formula & space group & functional & specific surface energy [J m⁻²] \\
\hline
B$_6$P(10-14) surface & R-3m, No. 166 & DFT-r2SCAN & 3.33 \\
hexagonal FeScO$_3$(10-10) surface & - & r2SCAN+U & 1.30 \\